With HSE, we obtain for Ti on Hf's site next to Zr on Hf's site in monoclinic HfO2 in P21/c (charge -1, spin 1/2, about C1 symmetry, nucleus: O with 2 Hf at 2.03 to 2.04 Å and 1 Ti at 2.06 Å, 2.06 Å from the atom with the most spin) a ¹⁷O A<sub>iso</sub> of 2.86 MHz, an electron–nuclear dipolar coupling constant T for ¹⁷O (A∥ = A<sub>iso</sub> + 2T) of -1.03 MHz, a C<sub>Q</sub>(¹⁷O) of 0.64 MHz, a quadrupolar asymmetry parameter η<sub>Q</sub> of 0.78, a Voronoi spin population of the atom of -0.001 electrons and a N<sub>p</sub>↑ − N<sub>p</sub>↓ in the atom's PAW sphere of -0.007 electrons.
With DD-PBE0 on HSE06 geometries, we obtain for nickel in an interstitial position (Ni<sub>i</sub>) in α-alumina (charge +3, spin 1/2, about Ci symmetry, nucleus: O with 1 Ni at 1.85 Å and 4 Al at 1.92 to 2.20 Å, 1.85 Å from the atom with the most spin, mean of 2 alike) a ¹⁷O A<sub>iso</sub> of -10.2 MHz, an electron–nuclear dipolar coupling constant T for ¹⁷O (A∥ = A<sub>iso</sub> + 2T) of -0.39 MHz, a C<sub>Q</sub>(¹⁷O) of -4.78 MHz and a Voronoi spin population of the atom of -0.013 electrons.
With HSE, we obtain for a substitutional carbon impurity at the oxygen site next to a substitutional gallium impurity at the zirconium site (CO–GaZr) in monoclinic zirconia (charge 0, spin 1/2, on the O site with 3 Zr at a mean 2.09 Å, about C1 symmetry, nucleus: O with 3 Zr at 2.10 to 2.19 Å, 2.77 Å from the atom with the most spin) (remark: this charge is never the stable one) a ¹⁷O A<sub>iso</sub> of -13.0 MHz, an electron–nuclear dipolar coupling constant T for ¹⁷O (A∥ = A<sub>iso</sub> + 2T) of -5.53 MHz, a C<sub>Q</sub>(¹⁷O) of 0.72 MHz, a quadrupolar asymmetry parameter η<sub>Q</sub> of 0.69, a Voronoi spin population of the atom of 0.036 electrons and a N<sub>s</sub>↑ − N<sub>s</sub>↓ in the atom's PAW sphere of 0.002 electrons.